transition-state theory on HSE06-D3(BJ)//r2SCAN+rVV10 predicts that the reaction [CHO2]* + Hf(NMe2)4 → NMe2* + [CHO2]Hf(NMe2)3* (Hf(NMe2)4 = tetrakis(dimethylamido)hafnium) at a full inhibitor layer of HCOOH (bound by HCOOH + OH* → CHO2* + H2O; 6.7 per nm²), less one molecule per cell, on amorphous HfO2 with 6.7×10¹⁴ OH/cm² (1.19 nm² supercell, gas pressure 10 Pa) (remark: not checked against measurements; from a constrained structure, not a true saddle; one patch of a glass that a learned potential made; the product can fall back, so it assumes a further step that takes 1 s; with estimated vibrations) has a log10 of the net turnover frequency in s⁻¹ at 250 °C, neglecting competing reactions of -6.0 and a log10 of the net turnover frequency in s⁻¹ at 350 °C, neglecting competing reactions of -8.4.